Calculated properties

r2SCAN run on NaSiB3 (space group R-3m) finished: shear modulus G = 74 GPa, Young's modulus (Y) = 182 GPa
r2SCAN run on Ni3CdGaGe (space group P-6m2) finished: shear modulus G = 63 GPa, Young's modulus (Y) = 165 GPa
r2SCAN run on strontium iridium oxide Sr4Ir6O19 (space group I23, No. 197) finished: shear modulus G = 37 GPa, Young's modulus (Y) = 100 GPa
r2SCAN run on lithium scandium sulfide LiScS2 (space group R-3m, No. 166) finished: shear modulus G = 39 GPa, Young's modulus (Y) = 97 GPa
r2SCAN run on bismuth iridium oxide Bi3IrO7 (space group Cmcm, No. 63) finished: shear modulus G = 66 GPa, Young's modulus (Y) = 174 GPa
r2SCAN run on Ba2C12HF (space group P-6m2) finished: shear modulus G = 86 GPa, Young's modulus (Y) = 214 GPa
r2SCAN run on Ta3Nb3V2Ir8Ge8 (space group Pm, No. 6) finished: shear modulus G = 99 GPa, Young's modulus (Y) = 260 GPa
r2SCAN run on Tb12P3Se10 (space group R3, No. 146) finished: shear modulus G = 48 GPa, Young's modulus (Y) = 119 GPa
r2SCAN run on scandium indium oxide Sc3InO6 (space group Ibca, No. 73) finished: shear modulus G = 78 GPa, Young's modulus (Y) = 204 GPa
r2SCAN run on TiAlGe (space group Cmcm) finished: shear modulus G = 83 GPa, Young's modulus (Y) = 202 GPa
r2SCAN run on sodium tantalum niobium oxide Na2TaNbO4 (space group P-6m2, No. 187) finished: shear modulus G = 106 GPa, Young's modulus (Y) = 263 GPa
r2SCAN run on Ta3Nb intermetallic (space group Pm-3n, No. 223) finished: shear modulus G = 46 GPa, Young's modulus (Y) = 127 GPa
r²SCAN+rVV10 run on LiBaMgInTe3 (space group R3m, No. 160) finished: shear modulus G = 14 GPa, Young's modulus (Y) = 36 GPa
r2SCAN run on CuZnAuSiTe4 (space group I-4, No. 82) finished: shear modulus G = 24 GPa, Young's modulus (Y) = 62 GPa
r²SCAN+rVV10 run on rubidium thallium rhenium telluride Rb3TlRe4Te10 (space group R3, No. 146) finished: shear modulus G = 10 GPa, Young's modulus (Y) = 25 GPa
r2SCAN run on ScNbC2 (space group P63/mmc) finished: shear modulus G = 145 GPa, Young's modulus (Y) = 360 GPa
r²SCAN+rVV10 run on Ge3SiTe6 (space group R-3, No. 148) finished: shear modulus G = 12 GPa, Young's modulus (Y) = 28 GPa
r2SCAN run on MnVO3-II finished: shear modulus G = 99 GPa, Young's modulus (Y) = 257 GPa
r2SCAN run on potassium uranium oxide K2U3O9 (space group P-3m1, No. 164) finished: shear modulus G = 71 GPa, Young's modulus (Y) = 184 GPa
r2SCAN run on Ag2BeGeTe4 (space group I-4) finished: shear modulus G = 19 GPa, Young's modulus (Y) = 51 GPa
r2SCAN run on lutetium hafnium oxide Lu2Hf2O7 (space group C2/m, No. 12) finished: shear modulus G = 29 GPa, Young's modulus (Y) = 82 GPa
r²SCAN+rVV10 run on Li13Mg3Pd5Ge5Te3 (space group R3m, No. 160) finished: shear modulus G = 28 GPa, Young's modulus (Y) = 73 GPa
r²SCAN+U run on KYO2 (space group R-3m) finished: shear modulus G = 54.9 GPa, Young's modulus (Y) = 137 GPa
r2SCAN run on tungsten molybdenum telluride WMoTe4 (space group Pmma, No. 51) finished: shear modulus G = 22 GPa, Young's modulus (Y) = 52 GPa